Computed values

Sc$_2$C (space group R$\bar{3}$m) was studied in DFT (r2SCAN), where its avg. Bader vol. (Sc) equals 14.2 Å³ and its avg. Bader vol. (C) equals 19.1 Å³. Mg3Ag6Ga (space group P21/m) was studied in DFT (r2SCAN), where its ω$_p$ equals 6.11 eV, its v$_F$,rms equals 9.80 ×10⁵ m/s, its ρ$_{0λ}$ product equals 13.7 ×10⁻¹⁶ Ω m², its lowest plasma frequency ω$_p$ equals 5.35 eV, its Drude plasma energy (maximum over directions) equals 7.06 eV and its resistivity–mean free path product along the best axis equals 10.4 ×10⁻¹⁶ Ω m². La$_3$Cu$_3$Bi$_4$ (space group I$\bar{4}$3d) was studied in r2SCAN+rVV10, where its rigidity modulus equals 47.3 GPa, its Young's modulus E equals 116 GPa, its Poisson ratio equals 0.23, its D$_{calc}$ equals 9.52 g cm⁻³, its bulk modulus −V(∂P/∂V) equals 70.5 GPa and its universal elastic anisotropy (A$_U$) equals 0.00. CsGd$_3$CCl$_6$ (space group C2/m) was studied in r2SCAN+rVV10, where its formation enthalpy equals -2.28 eV atom⁻¹. Within r2SCAN+rVV10 shifted to the HSE06 gap, C$_{22}$H$_{20}$Ag$_2$F$_6$N$_4$O$_6$S$_2$ (space group P$\bar{1}$) is found to have a long-wavelength limit of the optical refractive index n$_∞$ of 1.72, a high-frequency relative permittivity of 2.96, a 589 nm refractive index of 1.75, an optical birefringence (λ → ∞) of 0.291, a birefringence at 589 nm of 0.333 and a ν$_d$ of 28. Within DFT (r2SCAN), La2Y3Ge4 (space group P21/c) is found to have an electric field gradient (EFG) V$_{zz}$ at lanthanum nuclei of 4.83 ×10²¹ V/m², an asymmetry parameter η of the La EFG tensor of 0.81, a modulus of the lanthanum nuclear quadrupole coupling e²Qq/h of 24.1 MHz and a highest NQR transition frequency for La of 4.79 MHz. Within DFT (r2SCAN), Ta$_4$NiIr (space group I422) is found to have a reflectivity (450 nm) of 57 %, a reflectivity (550 nm) of 57 %, a reflectivity (633 nm) of 58 % and a reflectivity (650 nm) of 58 %. Within r2SCAN+rVV10 shifted to the HSE06 gap, C$_{16}$H$_{20}$NiO$_{10}$ (space group P$\bar{1}$) is found to have a long-wavelength limit of the optical refractive index n$_∞$ of 1.79, a high-frequency relative permittivity of 3.19, a 589 nm refractive index of 1.84, an optical birefringence (λ → ∞) of 0.450, a birefringence at 589 nm of 0.540 and a ν$_d$ of 17. Within DFT (r2SCAN), Zr4CuSi (space group P4/mcc) (remark: metallic, and in good metals electrons carry most of the heat) is found to have a K/G of 2.97, a longitudinal speed of sound of 5.10 km s⁻¹, a shear sound velocity of 2.46 km s⁻¹, an average speed of sound of 2.76 km s⁻¹, a θ$_{Debye}$ of 307 K and a theoretical minimum κ$_L$ of 0.77 W/(m·K). antiperovskite Nd$_3$SnN was studied in r2SCAN+rVV10, where its reflectivity (450 nm) equals 44 %, its reflectivity (550 nm) equals 43 %, its reflectivity (633 nm) equals 44 % and its reflectivity (650 nm) equals 43 %. Within DFT (r2SCAN), LaPdGa$_2$Ge (space group Imm2) is found to have a n(Ga 4s) per atom summed over filled states of 1.0, an occupied Ga 4s band center relative to the Fermi level of -7.16 eV, a n(Ga 4p) per atom summed over filled states of 2.1, an occupied Ga 4p band center relative to the Fermi level of -3.61 eV, a n(Ge 4s) per atom summed over filled states of 1.2 and an occupied Ge 4s band center relative to the Fermi level of -9.20 eV. Within DFT (r2SCAN), Sc3Ga (space group Immm) is found to have an avg. Bader vol. (Sc) of 15.8 Å³ and an avg. Bader vol. (Ga) of 32.9 Å³.